Simulation summary

When monoclinic Ni₂PtS₆ [C2/m] (T = 300 K) is calculated with r²SCAN+rVV10, the median mean free path Λ of thermal energy carriers is 140 nm, the κ-weighted median phonon speed is 3.0 km/s and the τ_median of heat-conducting phonons is 43 ps. When monoclinic Li₄RhSbO₆ [C2] (T = 300 K) is calculated with r2SCAN, the median mean free path Λ of thermal energy carriers is 21 nm, the κ-weighted median phonon speed is 3.8 km/s and the τ_median of heat-conducting phonons is 5.1 ps. When orthorhombic BaY₂GeN₄ [Cmcm] (T = 300 K) is calculated with r2SCAN, the median mean free path Λ of thermal energy carriers is 46 nm, the κ-weighted median phonon speed is 3.1 km/s and the τ_median of heat-conducting phonons is 16 ps. When Sr4MnTiO8 [Cmmm] (at 300 K) is calculated with r²SCAN+U, the median mean free path Λ of thermal energy carriers is 47 nm, the κ-weighted median phonon speed is 3.7 km/s and the τ_median of heat-conducting phonons is 12 ps. We ran r²SCAN+rVV10 on cubic ordered InSb₀.₁₂₅As₀.₈₇₅ [F4̄3m] (T = 600 K) and found that its median mean free path Λ of thermal energy carriers is 150 nm, its κ-weighted median phonon speed is 2.2 km/s and its τ_median of heat-conducting phonons is 82 ps. We ran r2SCAN on hexagonal BaPtO₃ [P6₃mc] (T = 600 K) and found that its median mean free path Λ of thermal energy carriers is 9.8 nm, its κ-weighted median phonon speed is 4.4 km/s and its τ_median of heat-conducting phonons is 2.2 ps. When trigonal CaPbMnCl₆ [P3̄1c] (T = 300 K) is calculated with r²SCAN+U+rVV10, the median mean free path Λ of thermal energy carriers is 9.7 nm, the κ-weighted median phonon speed is 1.6 km/s and the τ_median of heat-conducting phonons is 5.8 ps. We ran r2SCAN on wurtz-stannite Cu₂FeSiS₄ (T = 600 K) and found that its median mean free path Λ of thermal energy carriers is 67 nm, its κ-weighted median phonon speed is 2.7 km/s and its τ_median of heat-conducting phonons is 20 ps. When monoclinic BiAuO₂ [P2₁/m] (T = 600 K) is calculated with r²SCAN+rVV10, the median mean free path Λ of thermal energy carriers is 19 nm, the κ-weighted median phonon speed is 1.8 km/s and the τ_median of heat-conducting phonons is 10 ps. We ran r2SCAN on orthorhombic ZnPd₂PtO₆ [Cmmm] (T = 600 K) and found that its median mean free path Λ of thermal energy carriers is 22 nm, its κ-weighted median phonon speed is 3.0 km/s and its τ_median of heat-conducting phonons is 8.3 ps. We ran r²SCAN+U on rhombohedral ZnMn₃O₇ [R3̄] (T = 300 K) and found that its median mean free path Λ of thermal energy carriers is 180 nm, its κ-weighted median phonon speed is 4.1 km/s and its τ_median of heat-conducting phonons is 31 ps. We ran r2SCAN on orthorhombic ordered Sn₀.₂₅Ge₀.₇₅O₂ [Immm] (T = 600 K) and found that its median mean free path Λ of thermal energy carriers is 17 nm, its κ-weighted median phonon speed is 4.1 km/s and its τ_median of heat-conducting phonons is 4.0 ps.